Computed values

Task: estimate the r2SCAN+SOC result for a neutral V vacancy (next to 3 C and 3 N) in Nb3V2C2N3 [P3m1] (40-atom cell).
Answer: density of electronic states g(E) within roughly 0.4 eV on either side of the Fermi level 0.411 states/eV per atom